DFT results

We ran r2SCAN+rVV10 on hexafluorobutadiene adsorbed on fluorinated wurtzite ZnO(10-10), with 11.9 F per nm² (coverage 0.75 per nm², intact) (remark: not checked against measurements; the surface is metastable, as it has a lower form; a bond of the surface opens) and found that its adsorption energy E_ads (negative = exothermic) is -0.97 eV.

When H2O(ads) on surface-fluorinated monoclinic-phase HfO2(-111) with 18.3 F per 100 Å² (coverage 0.76 per nm², intact) is calculated with RPA@PBEsol//r2SCAN+rVV10 (remark: not checked against measurements; the surface is metastable, as it has a lower form; a bond of the surface opens), the adsorption energy E_ads (negative = exothermic) is -1.07 eV.

We ran optB88-vdW//rev-vdW-DF2 on Al(CH3CH(CH2)CH3)Cl2 on the Al-terminated Al3Ta(110) surface (remark: the same calculation in rev-vdW-DF2 missed its lab check) and found that its E_ads (negative if bound) is -2.19 eV and its E_f (vs. Al(s), CH4(g), HCl(g), H2(g)) is -2.05 eV.

When PH3 adsorbed on OH-terminated amorphous SiO2 (4.1 OH nm⁻²) (coverage 0.69 per nm², intact) is calculated with ωB97M-V//r2SCAN+rVV10 (remark: the same calculation in r2SCAN+rVV10 missed its lab check; one small patch, and a learned potential made the glass; the surface is metastable, as it has a lower form), the adsorption energy E_ads (negative = exothermic) is -0.46 eV.

When Si2H6 on Si-terminated C54 TiSi2(111) with a preadsorbed chlorine density of 10.3 × 10¹⁴ atoms/cm² (1.36 nm² cell) is calculated with r2SCAN+rVV10//rev-vdW-DF2 (remark: the same calculation in rev-vdW-DF2 missed its lab check on clean surfaces; the surface itself rearranges; the layer rearranges into a lower form than its reference; an adsorbed state may be short-lived; it may split as it lands; the layer has a lower arrangement that the search missed; may include a further rebuilding of the surface), the E_ads (negative if bound) is -0.29 eV.

When AlMe2(OiPr) adsorbed on bare RuAl(110) (coverage 1.00 per nm², intact) is calculated with vdW-DF2 (remark: the same calculation in r2SCAN+rVV10 missed its lab check; counts from the monomer, though the vapour can be largely dimers; at best metastable, as a reacted form is lower in r2SCAN+rVV10), the adsorption energy E_ads (negative = exothermic) is -1.42 eV.

When adsorbed SiH3(NiPr2) on clean anatase-TiO2(101) (coverage 0.86 per nm², intact) is calculated with rev-vdW-DF2//r2SCAN+rVV10 (remark: not checked against measurements), the adsorption energy E_ads (negative = exothermic) is -0.75 eV.

We ran r2SCAN+rVV10 on H2S on β-Si3N4(0001) with 6.0 Si-H and 6.0 NH per nm² (coverage 0.67 per nm², intact) (remark: not checked against measurements) and found that its adsorption energy E_ads (negative = exothermic) is -0.27 eV.

We ran vdW-DF2 on HfBr4 on the bare tungsten (110) surface (coverage 0.88 per nm², intact) (remark: the same calculation in r2SCAN+rVV10 missed its lab check; at best metastable, as a reacted form is lower in r2SCAN+rVV10) and found that its adsorption energy E_ads (negative = exothermic) is -1.81 eV.

We ran rev-vdW-DF2 on CHF3 on O-precovered Ru(0001) (quarter monolayer, hcp hollows, 2×2 periodicity) (coverage 0.99 per nm², intact) (remark: not checked against measurements) and found that its adsorption energy E_ads (negative = exothermic) is -0.27 eV.

We ran RPBE-D3//r2SCAN+rVV10 on InCl3 adsorbed on hydroxylated m-ZrO2(-111), 4.5 bridging OH nm⁻² (coverage 0.75 per nm², intact) (remark: not checked against measurements; counts from the monomer, though the vapour can be largely dimers; a bond of the surface opens) and found that its adsorption energy E_ads (negative = exothermic) is -2.37 eV.

We ran RPBE//rev-vdW-DF2 on SiH2Cl2 adsorbed on Cu(111) (remark: the same calculation in rev-vdW-DF2 missed its lab check) and found that its E_ads (negative if bound) is 0.46 eV and its formation energy w.r.t. HCl(g) + SiH4(g) + H2(g) is -0.97 eV.

We ran rev-vdW-DF2//r2SCAN+rVV10 on Hf(NMe2)4 adsorbed on bare amorphous InGaZnO4 (coverage 0.86 per nm², intact) (remark: not checked against measurements; partly dissociated, with a bond stretched by over 18%; one small patch, and a learned potential made the glass) and found that its adsorption energy E_ads (negative = exothermic) is -3.55 eV.

We ran optB88-vdW//rev-vdW-DF2 on SiI3N(C(CH3)(NCH(CH3)2))(CH(CH3)2) on a CoSi(100) surface with Co and Si atoms in its terminating layer (remark: the same calculation in rev-vdW-DF2 missed its lab check; an adsorbate has partly split; a lower, chelated state may have been missed) and found that its E_ads (negative if bound) is -2.62 eV and its formation energy referenced to gas-phase CH4, NH3, SiH4, HI and H2 is 1.29 eV.

We ran rev-vdW-DF2 on Al(CH3)Cl2 adsorbed on the Al/Ni-terminated NiAl(110) surface (remark: this method missed its lab check) and found that its E_ads (negative if bound) is -1.54 eV and its E_f (vs. Al(s), CH4(g), HCl(g), H2(g)) is -3.07 eV.

We ran RPBE-D3//r2SCAN+rVV10 on tricarbonyl(2,3-dimethylbutadiene)ruthenium adsorbed on amorphous Si2N2O with 1.7 NH2, 3.4 OH and 3.4 NH per nm² (coverage 0.85 per nm², intact) (remark: not checked against measurements; one small patch, and a learned potential made the glass; the surface is metastable, as it has a lower form) and found that its adsorption energy E_ads (negative = exothermic) is -0.76 eV.

We ran RPBE//rev-vdW-DF2 on CH2CHI on Ir(111) (remark: the same calculation in rev-vdW-DF2 missed its lab check; some starts fell apart, so it may be short-lived) and found that its E_ads (negative if bound) is -0.68 eV and its formation energy w.r.t. CH4(g) + HI(g) + H2(g) is 2.36 eV.

We ran optB88-vdW//rev-vdW-DF2 on CH3F adsorbed on the N/Ti-terminated TiN(100) surface (remark: the same calculation in rev-vdW-DF2 missed its lab check) and found that its E_ads (negative if bound) is -0.45 eV and its formation energy w.r.t. CH4(g) + HF(g) + H2(g) is 0.62 eV.

When I adatom on Rh(111) precovered with 6.0 I atoms per nm² (1.01 nm² cell) is calculated with rev-vdW-DF2 (remark: this method missed its lab check on clean surfaces), the E_ads (negative if bound) is -2.31 eV and the weakening of adsorption relative to the clean surface (positive if weaker) is 1.08 eV.

When adsorbed HF on rutile SnO2(110) after fluorination to 4.7 terminal plus 4.7 bridging F per nm² (coverage 0.78 per nm², intact) is calculated with rev-vdW-DF2//r2SCAN+rVV10 (remark: not checked against measurements; depends on the slab's thickness), the adsorption energy E_ads (negative = exothermic) is -0.34 eV.

We ran r2SCAN+rVV10//rev-vdW-DF2 on Mo((CH3)3CN)2(N(CH3)2)2 adsorbed on Mo(110) precovered with 2.3 (CH3)3CN per nm² (1.75 nm² cell) (remark: the same calculation in rev-vdW-DF2 missed its lab check on clean surfaces) and found that its E_ads (negative if bound) is -2.18 eV and its weakening of adsorption relative to the clean surface (positive if weaker) is 3.10 eV.

We ran r2SCAN+rVV10 on SiH2(NHtBu)2 adsorbed on a free sheet of graphene (coverage 0.77 per nm², intact) (remark: not checked against measurements) and found that its adsorption energy E_ads (negative = exothermic) is -0.65 eV.

We ran rev-vdW-DF2//r2SCAN+rVV10 on aniline adsorbed on bare Si(100), with buckled dimers (p(2×2)) (coverage 0.85 per nm², intact) (remark: the same calculation in r2SCAN+rVV10 missed its lab check) and found that its adsorption energy E_ads (negative = exothermic) is -1.86 eV.

We ran optB88-vdW//rev-vdW-DF2 on the HCN/HfSi(210) adsorption system (Si-terminated surface, crystal axes chosen so that b < c < a) (remark: the same calculation in rev-vdW-DF2 missed its lab check) and found that its E_ads (negative if bound) is -1.68 eV and its formation energy w.r.t. CH4(g) + NH3(g) + H2(g) is 1.41 eV.